Calculated properties

Crystal & Space group & Theory & Result \\
\hline
cesium trifluorostannate (CsSnF3) & Cmcm & DFT-HSE06 & calculated band gap 3.39 eV \\
Eu3Cu2P2N & I4/mmm & r2SCAN+U, with Eu²⁺ and U = 5 eV & position of the lowest empty 4f level by r2SCAN+U 9.3 eV; position of the highest filled 4f level by r2SCAN+U -0.5 eV \\